DFT results

tetragonal Rh<sub>5</sub>TiSi (P4/mmm, tetragonal) | r2SCAN | plasma frequency ω<sub>p</sub> 4.81 eV | root-mean-square Fermi velocity 4.32 ×10⁵ m/s | ρλ 9.97 ×10⁻¹⁶ Ω m² | plasma frequency along the direction where it is lowest 4.56 eV | ħω_p (max) 4.94 eV | ρλ product along the best axis 9.64 ×10⁻¹⁶ Ω m²
monoclinic IrRh<sub>2</sub>Rb<sub>3</sub>Se<sub>6</sub> (C2/m, monoclinic) | r2SCAN | hole effective mass along the b axis 0.86 mₑ | hole effective mass along the a axis 0.87 mₑ | hole effective mass perpendicular to the ab plane 2.0 mₑ
Ca2MnIr4Ga3 (P-4m2) | r2SCAN | avg. Bader vol. (Ca) 13.2 Å3 | avg. Bader vol. (Mn) 12.8 Å3 | avg. Bader vol. (Ir) 25.1 Å3 | avg. Bader vol. (Ga) 13.9 Å3
rhombohedral Mg<sub>2</sub>SeS (R-3m, rhombohedral) | r2SCAN | shear modulus of elasticity 51.2 GPa | Young's modulus 124 GPa | Poisson coefficient 0.21 | crystal density 3.48 g/cc | K 72.5 GPa | elastic anisotropy (universal index) 0.02
MnHfF6 (Fm-3m) | HSE06 | maximum absolute site-projected moment within Mn spheres 4.29 Bohr magnetons
Ba2SrPt7B2 (R-3m) | r2SCAN | shear modulus of elasticity 52.9 GPa | Young's modulus 140 GPa | Poisson coefficient 0.32 | crystal density 13.3 g/cc | K 127 GPa | elastic anisotropy (universal index) 0.39
rhombohedral ZrSc<sub>3</sub>Ag<sub>3</sub>Se<sub>8</sub> (R-3m, rhombohedral) | r2SCAN | calculated smallest direct band-gap energy E<sub>g</sub>,dir 1.20 eV
hexagonal Ir<sub>12</sub>Mg<sub>2</sub>Si<sub>7</sub> (P-6, hexagonal) | r2SCAN | CIELAB lightness L* 76 | a* (CIELAB colour) 1 | CIE b* 1 | colour coordinate C* (CIELAB) 2